compound & symmetry & system & functional & remark & result \\
\hline
gas-phase dissociative ionization e⁻ + Mg(NH2)(OtBu) → Mg(OtBu)⁺ (rearranged) + NH2 + 2 e⁻ & - & - & B2GP-PLYP-D3(BJ)//ωB97X-D3(BJ) & not checked against measurements & thermodynamic threshold (T = 0 K) 10.62 eV \\
free-standing (01-11) film of 6 cation layers cut from hexagonal (P-3m1) La2O3 & - & indexed on a 3.9 × 3.9 × 6.1 Å cell, bare & r2SCAN+rVV10 & the same calculation in HSE06 missed its lab check; the k-mesh can miss a band edge & ionisation potential from the bulk valence band maximum averaged over the two faces 5.26 eV \\
the reaction NH2* → NH* + H* on Si-terminated IrSi(011) (axes b < a < c) & - & - & RPBE//rev-vdW-DF2 & not checked against measurements & reaction energy for separately adsorbed reactants and products 1.27 eV \\
Si substituting for Cu at the (101)[010] symmetric tilt grain boundary in θ-CuAl2 & - & 1.08 solute atoms per nm² & LAK + Landauer transport & the same calculation in r2SCAN missed its lab check on pure metals' clean boundaries; a lower structure of the clean boundary exists; the solute hardly binds there; the solute's site lies off the boundary plane; may not be converged & ΔγGB (specific resistance change from the clean GB) 0.080 fΩ m²; RA 0.756 fΩ m²; average reflection probability R 42.0 %; Landauer conductance per unit cross-sectional area 0.5550 ×10¹⁵ S/m² \\
Ir & Fm-3m & in tension along [221], other stresses relaxed & RPBE & the same calculation in r2SCAN missed its lab check; in r2SCAN an instability sets in before the peak & ideal tensile strength (first maximum of the true stress) 31.2 GPa \\
Mn substituting for Si at the (110) twin boundary in MnP-type NiSi & - & 1.47 solute atoms per nm² & GGA-PBEsol & - & m_Mn, magnetic moment of the Mn solute 3.30 μB \\
Hf(NH)I3 adsorbed on the Hf/N termination of HfN(100) & - & - & rev-vdW-DF2 & the program warned about an electronic state & N–H bond length in the adsorbate 1.02 Å \\
C & Fd-3m & As on C's site next to interstitial H, in its lowest form at each charge & r²SCAN & - & lowest eigenvalue of the elastic dipole tensor in charge state 0 (positive for lattice expansion) 30.6 eV; intermediate eigenvalue of the elastic dipole tensor in charge state 0 (positive for lattice expansion) 45.3 eV; P1 in the 0 charge state (elastic dipole principal values ordered P1 ≥ P2 ≥ P3, positive for dilatation of the crystal) 45.3 eV \\
wurtzite Al0.67Sc0.33N with 16.7% B on the cation sublattice & - & stress-free, one quasi-random Al24Sc16B8N48 cell & HSE & not checked against measurements & a-axis length 3.219 Å; c lattice parameter 4.843 Å \\
Ge–N bond cleavage in Ge(OH)3-NH2 (a cluster model of an oxidized germanium nitride surface) by HF in aqueous solution & - & 3 further explicit waters, etchant at 1 mol/L, associative path & ωB97M-V/SMD//B3LYP-D4 & this method missed its lab check; a structure keeps a stray imaginary mode & relative electronic energy of TS2 (Ge-N scission, separated reactants as zero) -59.1 kJ mol⁻¹ \\
third transition state in the aqueous cleavage of the Si-Sn bond of SiF3-SnH3 (a cluster model of SiGeSn) by F⁻ & - & 3 further explicit waters, etchant at 1 mol/L, associative path; at this point: Si-Sn breaks & B3LYP-D4/C-PCM & - & Si–Sn(leaving group) distance 3.266 Å; abs(ν_imag) 68 cm^-1 \\
polar Pca2₁ phase of Hf0.5Zr0.5O2 with 6.25 cat.% Ca and compensating vacancies on 3.12% of O sites & - & (001) film at 0% biaxial strain, one quasi-random Hf15Zr15Ca2O62 cell & r²SCAN & not checked against measurements & a-axis length 5.272 Å; cell length b 5.056 Å; c lattice parameter 5.118 Å \\
β-Ga2O3:Se (C2/m) with [Se] = 1.6×10²¹ cm⁻³ (2.78% of the O sites) & - & periodic array of neutral dopants, site beside 3 Ga (1 of them tetrahedral), at the undoped r2SCAN lattice, no spin-orbit coupling & TASK on r2SCAN geometries & not checked against measurements & v_doped/v_undoped (conduction band velocity, supercell folding corrected, at the filling level for one electron per dopant) 1.01; unfolded conduction-band spectral weight at the Fermi level expected for one electron per dopant 94 %; site-projected CB weight on Se (at the filling level for 1 electron/dopant) 1.8 %; conduction-band character from the original atom on the dopant site before substitution, at the one-electron-per-dopant Fermi level 1.4 % \\
the reaction SiF2N(CH3)2* → SiFN(CH3)2* + F* on Si-terminated PtSi(011) (axes b < a < c) & - & - & rev-vdW-DF2 & not checked against measurements & reaction energy for separately adsorbed reactants and products -0.11 eV \\
bare Cu(111) & - & full inhibitor layer of butylamine (bound by BuNH2 → C4H10N* + ½ H2), 1.48 nm² cell, 6.1 molecules per nm² & r2SCAN+rVV10 & the full layer is unfavourable at 200 °C and 100 Pa & electron work function 3.00 eV \\
α-Al2O3 & R-3c & Pb on Al's site, charge -1, atom: O with 3 Al at 1.78 to 1.89 Å, 1 Pb at 2.19 Å and 1 O at 2.28 Å, 2.2 Å from the defect & r²SCAN & - & O Bader charge q (ground state) -1.60 e; Δq_Bader(O) relative to the pristine bulk 0.07 e \\
silanol-terminated SiO2 (α-cristobalite, (101) face) with 4.9 single ≡Si–OH sites per nm² & - & surface O atom (bonded to H and Si, and to Y of the adsorbate; 0.1 Å above the adsorbate-free surface's top heavy atom) beside intact adsorbed Y(MeCp)3, coverage 0.61 per nm² & r2SCAN+rVV10 & - & O-H bond distance 0.97 Å; O-Si bond distance 1.64 Å; O–Y bond length to the adsorbate 2.47 Å \\
rock salt-type GaN:Ca,Hf (8.33% Ca, 8.33% Hf, relative to all cations) & - & stress-free, one quasi-random Ga40Ca4Hf4N48 cell & LDA & the same calculation in HSE06 missed its lab check & calculated band gap Eg (counting any defect levels) 1.47 eV \\
gas-phase dissociative ionization e⁻ + TaCpCl4 → TaCpCl3 + Cl⁺ + 2 e⁻ & - & - & r2SCAN-D4//ωB97X-D3(BJ) & not checked against measurements & thermodynamic threshold (T = 0 K) 16.42 eV \\
InGaZnO4 (amorphous, low density, 5.24 g/cm³) & - & O atom (bonded to 1 In, 2 Ga and 1 Zn; 3.98 Å from the defect) at an O vacancy (charge 0; the missing O was bonded to 2 In and 2 Zn; nearest metals In at 1.8 Å, In at 2.2 Å, Zn at 2.5 Å and Zn at 2.6 Å) & LAK on r2SCAN geometries & such values missed their lab check; a learned potential made the glass & C_Q (e²qQ/h) of ¹⁷O -2.21 MHz \\
Al2O3 on In3GaZn2O8 (both amorphous) & - & Al atom (bonded to 4 O at 1.77 to 2.04 Å and 1 N at 2.00 Å; bonded to the added N; 0.3 Å into the amorphous In3GaZn2O8 from the interface) at an O vacancy with added NH (charge 0; 1.1 Å into the amorphous In3GaZn2O8 from the interface) in a stack & r2SCAN ΔSCF on HSE06 geometries & atoms' shifts narrowly missed their lab check; one small model of the interface; the frozen core made Al's shifts 12% off in test molecules; includes this model's interface dipole & aluminum 2p binding energy minus its average over the interior of the amorphous Al2O3 lacking the defect -0.57 eV \\
AlSc & Pm-3m & hydrogen trapped by the scandium vacancy, H next to 2 Al and 3 Sc, including the vacancy's formation, H taken from H2 gas, removed Sc referred to the pure element & r²SCAN & not checked against measurements & energy of solution ΔE_sol (ZPE not included) 1.39 eV; ZPE-corrected solution energy 1.42 eV \\
aqueous hydrolysis of the silicon–nitrogen bond by H2O in silicon nitride modeled as the Si(NH2)2F-NHSiH3 cluster & - & 3 further explicit waters, in pure water, associative path & ωB97M-V/C-PCM//B3LYP-D4 & this method missed its lab check; ωB97M-V's Si-N barriers are far below those from measured etch rates & ΔG‡ at 25 °C (maximum rise in G from the reactants or any prior minimum) 69.1 kJ mol⁻¹; decadic logarithm of the Eyring–Polanyi rate per bond in s⁻¹ at 25 °C in neat water 0.7 \\
Mo(110), with half a layer of O in threefold hollows (2×1) & - & O atom (bonded to C, and to Mo of the surface) of intact adsorbed CoCp(CO)2, coverage 0.89 per nm² & r2SCAN ΔSCF on r2SCAN+rVV10 geometries & not checked against measurements & core-level O 1s binding-energy shift (relative to O bonded to C in gaseous CoCp(CO)2, after adding the adsorbate-free surface's work function) -2.62 eV; initial-state part of the O 1s shift (relative to O bonded to C in gaseous CoCp(CO)2, after adding the adsorbate-free surface's work function) 0.59 eV; final-state (screening) part of the O 1s shift (relative to O bonded to C in gaseous CoCp(CO)2, after adding the adsorbate-free surface's work function) -3.21 eV \\
beta-gallia & - & nearest-neighbor Ge_Ga–V_Ga pair, charge -1, spin 1/2, on the Ga site with 4 O at a mean 1.84 Å and the Ga site with 4 O at a mean 1.84 Å, about Cs symmetry, nucleus: Ga with 6 O at 1.91 to 2.12 Å, 2.01 Å from the atom with the most spin & DD-PBE0 on HSE06 geometries & this charge is never the stable one; the isotropic part lacks core polarization & isotropic hyperfine parameter a(⁶⁹Ga) -78.5 MHz; anisotropic part (A∥ − a_iso)/2 of the ⁶⁹Ga hyperfine interaction 0.73 MHz \\
surface reaction CH3C(CH2)NC(CH3)NC(CH2)CH2* → CH2C(CH2)NC(CH3)NC(CH2)CH2* + H* on the Ni-terminated δ-Ni2Si(100) surface (axes b < a < c) & - & - & RPBE//rev-vdW-DF2 & - & activation energy from the adsorbed reactant 0.87 eV \\
cluster of 3 Ti atoms on pristine, unpassivated wurtzite ZnO(10-10) & - & lowest form found, including any reaction with the surface & GGA-PBEsol & the same calculation in r2SCAN+rVV10 missed its lab check; it reacts with the surface, and a lower structure may well be missing & −E_form per atom of the adsorbed cluster, relative to isolated adatoms (positive = stable) 0.23 eV; energy per atom above the bulk-metal reference -1.99 eV; per-atom atomization energy of the supported cluster, to free atoms and the bare surface 7.81 eV \\
the gas-phase dissociative ionization e⁻ + HONO → NO⁺ + OH + 2 e⁻ & - & parent molecule: nitrous acid & PBE0-D3(BJ)//ωB97X-D3(BJ) & - & thermodynamic threshold (T = 0 K) 11.66 eV \\
aluminium nitride & - & H_N, charge +2 & HSE06 (partly with r2SCAN force constants) + T-matrix & not checked against measurements; the defect's scattering is probably a little low; a weak resonance can come from the cell's size & resonance frequency for phonon scattering 4.2 THz \\
indium monoarsenide & - & Ge_In, charge +1, no free-carrier scattering, 1e20 defects/cm³ & HSE06 (partly with r2SCAN force constants) + T-matrix and Boltzmann transport & the same calculation in r2SCAN missed its lab check on dopants that give free carriers; the defect's scattering is probably a little low & phonon thermal conductivity at 300 K with mean free paths limited to 20 nm by boundary scattering 3.05 W/(m K); phonon thermal conductivity at 300 K with mean free paths limited to 100 nm by boundary scattering 6.65 W/(m K); phonon thermal conductivity at 300 K with mean free paths limited to 1000 nm by boundary scattering 13.9 W/(m K) \\
Si_B–V_N complex in free-standing monolayer h-BN & - & - & r2SCAN+rVV10 & a lower bound, as the guest's own compounds aren't counted; not checked against measurements & E_form of the neutral defect, B-rich, Si reference: diamond-structure bulk 4.79 eV; E_form of the neutral defect, N-rich, Si reference: diamond-structure bulk 4.79 eV \\
trisilicon tetranitride & - & lattice N atom given an initial recoil energy, β-Si3N4 structure, off the threefold axes, bonded to 3 Si, 182-atom cell at 0 K, kicked about 3° off [11-20], 60° from pointing at a bonded neighbour, on a line that passes 1.4 Å from the N atom 2.5 Å ahead, one trajectory after a recoil of 24.8 eV & r2SCAN molecular dynamics & - & PE at 2.43 fs, referenced to the perfect lattice 2.34 eV; PE at 3.66 fs, referenced to the perfect lattice 4.21 eV; PE at 5.58 fs, referenced to the perfect lattice 6.67 eV; PE at 7.63 fs, referenced to the perfect lattice 8.79 eV; PE at 11.4 fs, referenced to the perfect lattice 13.10 eV; PE at 17.85 fs, referenced to the perfect lattice 14.24 eV \\